Task: estimate the rev-vdW-DF2 result for MeOH adsorbed on bare Re(0001) (coverage 0.95 per nm², intact).
Answer: shortest O-Re bond length between adsorbate and surface 2.31 angstrom